First-principles data

[PET-OMAD-S (machine-learned potential)] Ba2WO5 [Pnma], +0.5% biaxial strain in the (001) plane: average volume per atom = 15.2 Å³/atom